- VCr3Te6 (R-3, #148): revPBE (remark: doubtful: it includes the strain energy of another functional's geometry) ΔE_mix vs. R-3 V2Te3 and R-3 Cr2Te3 -19.01 meV atom⁻¹
- V3CrTe6 (R-3): PET-OMat-S (machine-learned potential) (remark: doubtful: the cell and its end members may not have kept one structure) ΔE_mix vs. R-3 V2Te3 and R-3 Cr2Te3 -15.55 meV atom⁻¹